Simulation summary

| Crystal | Symmetry | Method | Remark | Result | observed |
|---|---|---|---|---|---|
| Ba2PI | R-3m | HSE06 | - | computed direct band gap 2.01 eV; computed Eg^SOC 1.97 eV; mass density 4.41 g cm⁻³; formation energy with respect to competing phases -88 meV per atom | density = 4.48 g/cm³ (anti-α-NaFeO2 type) |
| AuCrS2 | R-3m | HSE06 | - | computed direct band gap 2.53 eV; computed Eg^SOC 1.68 eV | - |
| inverse spinel NiFe2O4 | No. 74 | HSE06 | - | computed direct band gap 3.00 eV | - |
| HfS2 | No. 166 | HSE06+D3 | - | computed direct band gap 2.77 eV; computed Eg^SOC 1.44 eV; mass density 6.18 g cm⁻³; formation energy with respect to competing phases 11 meV per atom | HfS2 (C6): band gap = 1.96 eV (indirect); HfS2 (hexagonal, P-3m1): density = 6.03 g/cm³ (theoretical density) |
| GaAl5O9 | No. 158 | r²SCAN | - | computed direct band gap 6.21 eV | - |
| SrPb2NdGaTi3O12 | No. 1 | HSE06 | 4f levels left out | computed direct band gap 3.86 eV; computed Eg^SOC 3.80 eV | - |
| Zn2SiS4 | No. 121 | HSE06 | - | computed direct band gap 4.38 eV | - |
| Li2InRhF8 | No. 18 | HSE06 | - | computed direct band gap 3.47 eV | - |
| ZnO | No. 87 | HSE06 | - | computed direct band gap 2.80 eV; mass density 4.77 g cm⁻³; formation energy with respect to competing phases 94 meV per atom | ZnO (P63mc): density = 5.61 g/cm³ (bulk); ZnO (wurtzite, P63mc): band gap = 3.2 eV |
| BiAsO3 | No. 19 | HSE06 | - | computed direct band gap 3.70 eV; computed Eg^SOC 2.81 eV | - |
| Lu2Mo3O12 | No. 113 | HSE06 | - | computed direct band gap 5.01 eV | - |
| CsRbTlAlS4 | No. 15 | HSE06 | - | computed direct band gap 2.55 eV; computed Eg^SOC 2.56 eV | - |
| BaAgScTe3 | No. 63 | HSE06 | - | computed direct band gap 1.38 eV; computed Eg^SOC 0.79 eV | - |
| δ-SrSiO3 | - | HSE06 | - | computed direct band gap 6.47 eV | - |
| Mg6AsP3 | Ia-3 | HSE06 | - | computed direct band gap 2.24 eV; computed Eg^SOC 2.20 eV | - |
| NaNbSiO5 | No. 14 | HSE06 | - | computed direct band gap 5.04 eV | - |
| KCdP | No. 194 | HSE06 | - | computed direct band gap 1.04 eV; computed Eg^SOC 1.02 eV | - |
| AgInZrF8 | No. 2 | HSE06 | - | computed direct band gap 4.98 eV; computed Eg^SOC 4.84 eV; mass density 5.68 g cm⁻³; formation energy with respect to competing phases 30 meV per atom | - |
| NaSrSb | No. 216 | HSE06 | - | computed direct band gap 2.30 eV; computed Eg^SOC 2.08 eV | - |
| RbYO2 | No. 166 | HSE06 | - | computed direct band gap 5.34 eV; computed Eg^SOC 5.14 eV | - |
| SrCu2GeSe4 | No. 152 | HSE06 | - | computed direct band gap 1.69 eV | - |
| Cu(BF4)F2 | No. 12 | HSE06 | - | computed direct band gap 2.76 eV | - |
| Co2MnFeS4 | No. 82 | HSE06 | - | computed direct band gap 2.54 eV | - |
| ordered AgAu2Ga1.5Al1.5O6 | No. 12 | HSE06 | - | computed direct band gap 1.98 eV; computed Eg^SOC 1.87 eV; formation energy with respect to competing phases 12 meV per atom | - |
| BaHfSi3O9 | P-6c2 | HSE06 | - | computed direct band gap 6.67 eV; computed Eg^SOC 6.47 eV | - |
| Pb3TiO6 | Cmc21 | HSE06 | - | computed direct band gap 2.14 eV; computed Eg^SOC 1.92 eV | - |
| CsMg4SbTe3 | No. 164 | HSE06 | - | computed direct band gap 1.71 eV; computed Eg^SOC 1.50 eV | - |
| Gd2Ni2O7 | No. 227 | HSE06 | - | computed direct band gap 1.68 eV | - |
| FrTh2As3 | No. 164 | r²SCAN+rVV10 | - | computed direct band gap 1.04 eV | - |
| Sr2Sn | P-62m | HSE06 | - | computed direct band gap 0.06 eV; computed Eg^SOC 0.00 eV | - |
| SrLaAlO4 | I4mm | HSE06 | - | computed direct band gap 4.77 eV | - |
| MgCdPtO4 | No. 74 | HSE06 | - | computed direct band gap 2.69 eV; computed Eg^SOC 2.70 eV | - |